Simulation summary

* GeBi2S2Te2, two-dimensional crystal, +1.5% biaxial strain in its plane: rSCAN (remark: doubtful) E_vac − E_CBM 5.37 eV